Simulation summary

Formula & Space group & System & Theory & Remark & Result & expt. \\
\hline
hexagonal Mo$_4$AlC$_3$ & P6$_3$/mmc & +1.5% uniaxial strain along [11-20] & DFT-r2SCAN & - & lattice constant c 23.23 Å; density 7.609 g/cm³; mean distance to the nearest neighbour 2.203 Å; shortest distance from C to its first shell of neighbours 2.050 Å; longest distance from C to its first shell of neighbours 2.236 Å; mean transverse strain -0.436 % & - \\
tetragonal GeO$_2$ & I$\bar{4}$m2 & -1% biaxial strain in the (100) plane & DFT-PBE & - & lattice constant c 5.068 Å; density 3.299 g/cm³; mean distance to the nearest neighbour 1.779 Å; shortest distance from O to its first shell of neighbours 1.777 Å; longest distance from O to its first shell of neighbours 1.786 Å; strain normal to the (100) plane 0.817 % & unstrained GeO2 (phase not stated): density 4.28 g/cm³ \\
tetragonal TiTaO$_4$ & I$\bar{4}$m2 & +1.5% uniaxial strain along [100] & DFT-PBE & - & lattice constant c 9.836 Å; density 6.367 g/cm³; mean distance to the nearest neighbour 1.995 Å; shortest distance from O to its first shell of neighbours 1.978 Å; longest distance from O to its first shell of neighbours 2.121 Å; mean transverse strain -0.726 % & - \\
corundum-type Rh$_2$O$_3$ & - & -1.5% biaxial strain in the (10-10) plane & DFT-PBE & - & lattice constant c 13.83 Å; density 7.852 g/cm³; mean distance to the nearest neighbour 2.036 Å; shortest distance from O to its first shell of neighbours 2.033 Å; longest distance from O to its first shell of neighbours 2.086 Å; strain normal to the (10-10) plane 1.573 % & unstrained Rh2O3 (D5_1 type (corundum), R-3c): a = 5.11, c = 13.83 Å; unstrained Rh2O3 (rhombohedral, R-3c): density 8.2 g/cm³ \\
Cu2CdMnCl6 & R3 & - & DFT-PBEsol & doubtful & lattice constant c 18.43 Å & - \\
ferroelectric LiTaO$_3$ & R3c & +0.5% uniaxial strain along [11-20] & DFT-PBEsol & - & lattice constant c 13.76 Å; density 7.420 g/cm³; mean distance to the nearest neighbour 1.946 Å; shortest distance from O to its first shell of neighbours 1.922 Å; longest distance from O to its first shell of neighbours 2.294 Å; mean transverse strain -0.097 % & unstrained LiTaO3 (rhombohedral R3c): a = 5.154, c = 13.784 Å; unstrained LiTaO3 (trigonal (3m), R3c): density 7.46 g/cm³ (single crystal) \\
tetragonal SnGeTe$_2$ & P4/mmm & +2% biaxial strain in the (100) plane & DFT-PBEsol & - & lattice constant c 6.245 Å; density 6.316 g/cm³; mean distance to the nearest neighbour 3.067 Å; shortest distance from Sn to its first shell of neighbours 3.067 Å; longest distance from Sn to its first shell of neighbours 3.122 Å; strain normal to the (100) plane -1.121 % & - \\
hexagonal MoP & P6$_3$/mmc & +1.5% biaxial strain in the (10-10) plane & DFT-PBEsol & - & lattice constant c 12.93 Å; density 7.319 g/cm³; mean distance to the nearest neighbour 2.446 Å; shortest distance from Mo to its first shell of neighbours 2.442 Å; longest distance from Mo to its first shell of neighbours 2.470 Å; strain normal to the (10-10) plane -1.234 % & unstrained MoP (P-6m2): density 7.271 g/cm³ (X-ray) \\